compound	space group	system	theory	result
ordered AlAs0.25Sb0.75	I-42m	(001) biaxial strain, ε = -1.2%	PBEsol	lowest optical phonon at the zone centre (negative if imaginary) 64.64 cm⁻¹
MnPtSb	F-43m	-	MACE-MPA-0 (machine-learned potential)	lowest optical phonon at the zone centre (negative if imaginary) 152.9 cm⁻¹
Zn3O4	Fd-3m	-	SevenNet-0 (machine-learned potential)	lowest optical phonon at the zone centre (negative if imaginary) 91.48 cm⁻¹
Si	Ia-3	-2% biaxial strain in the (001) plane	PBE	lowest optical phonon at the zone centre (negative if imaginary) 146.3 cm⁻¹
ordered Sn0.2Ge0.4Si0.4	R3m	-	PET-OMAD-S (machine-learned potential)	lowest optical phonon at the zone centre (negative if imaginary) 31.36 cm⁻¹
TiMoRu2	P4/mmm	with the lattice vectors of TiNbRu2	PET-MAD-S 1.6 (machine-learned potential)	lowest optical phonon at the zone centre (negative if imaginary) 116.9 cm⁻¹
Cu2InAlO4	P-3m1	-	PBE	lowest optical phonon at the zone centre (negative if imaginary) 50.65 cm⁻¹
MgCdSTe	R3m	(11-20) biaxial strain, ε = +1%	PBE	lowest optical phonon at the zone centre (negative if imaginary) 53.94 cm⁻¹
sodium hydrogen difluoride	R-3m	under uniaxial strain of -1.2% in the [0001] direction	PBEsol	lowest optical phonon at the zone centre (negative if imaginary) 153.8 cm⁻¹; mean electronic relative permittivity 1.724
L12 CuNi3	-	P = 8 GPa	PBEsol	lowest optical phonon at the zone centre (negative if imaginary) 221.0 cm⁻¹
tungsten disulphide	-	2D sheet, uniaxially strained by -0.5% along a shortest lattice vector	GFN1-xTB (tight binding)	lowest optical phonon at the zone centre (negative if imaginary) 308.3 cm⁻¹
Mg5ZnO6	Cmmm	P = 2.5 GPa	PBEsol	lowest optical phonon at the zone centre (negative if imaginary) 173.2 cm⁻¹; mean electronic relative permittivity 3.478; long-wavelength refractive index (mean over directions) 1.865
tetragonal bismuth oxide bromide	P4/nmm	under uniaxial strain of -0.75% in the [100] direction	optB88-vdW	lowest optical phonon at the zone centre (negative if imaginary) 55.12 cm⁻¹
BaAlGa	P-6m2	-	PBEsol+D3(BJ)	lowest optical phonon at the zone centre (negative if imaginary) 89.59 cm⁻¹
ordered PtGe0.25Si0.75	Pm	-	PET-OMat-S (machine-learned potential)	lowest optical phonon at the zone centre (negative if imaginary) -29.73 cm⁻¹
SiZrO4	I-4m2	-3.6% biaxial strain in the (001) plane, other dimensions held	PBE	lowest optical phonon at the zone centre (negative if imaginary) 161.7 cm⁻¹
Ga2AlN2Sb	P3m1	-	PBEsol	lowest optical phonon at the zone centre (negative if imaginary) 32.31 cm⁻¹
Ba3TaSn2O9	P4/mmm	-	SevenNet-0 (machine-learned potential)	lowest optical phonon at the zone centre (negative if imaginary) 61.63 cm⁻¹
B2AlP2As	P3m1	-	PBE	lowest optical phonon at the zone centre (negative if imaginary) 102.5 cm⁻¹
SnGe3Si2N8	Pm	-	SevenNet-l3i5 (machine-learned potential)	lowest optical phonon at the zone centre (negative if imaginary) 76.73 cm⁻¹
MoSTe	-	sheet	PBEsol	lowest optical phonon at the zone centre (negative if imaginary) 162.0 cm⁻¹
Cs2CuInCl6	P-3m1	-	PET-OMAD-S (machine-learned potential)	lowest optical phonon at the zone centre (negative if imaginary) -46.51 cm⁻¹
ordered Sn0.125Si0.875	P-43m	-	PBEsol	lowest optical phonon at the zone centre (negative if imaginary) 89.08 cm⁻¹
β-molybdenum digermanide	-	-	PET-OMAD-S (machine-learned potential)	lowest optical phonon at the zone centre (negative if imaginary) 187.1 cm⁻¹
tin ditelluride	Fd-3m	-	r²SCAN	lowest optical phonon at the zone centre (negative if imaginary) 26.61 cm⁻¹
ordered W0.5Mo0.5	P4/mmm	with the lattice vectors of WRu	PET-MAD-S 1.6 (machine-learned potential)	lowest optical phonon at the zone centre (negative if imaginary) 166.4 cm⁻¹
cadmium selenide	-	2D sheet	PBEsol	lowest optical phonon at the zone centre (negative if imaginary) 50.42 cm⁻¹
FeB-type TiSi	Pnma	+1% uniaxial strain along [010], other dimensions held	PET-OMat-S (machine-learned potential)	lowest optical phonon at the zone centre (negative if imaginary) 167.1 cm⁻¹
In2GaPSb2	I-4m2	under uniaxial strain of +1% in the [001] direction	PBEsol	lowest optical phonon at the zone centre (negative if imaginary) 42.91 cm⁻¹
ZrTa6C7	R-3m	-	PET-OMat-S (machine-learned potential)	lowest optical phonon at the zone centre (negative if imaginary) 64.23 cm⁻¹
ordered In0.5Sc0.5N	R3m	-	r²SCAN	lowest optical phonon at the zone centre (negative if imaginary) 110.2 cm⁻¹
Hg2STe	P3m1	-	revPBE+U	lowest optical phonon at the zone centre (negative if imaginary) 15.35 cm⁻¹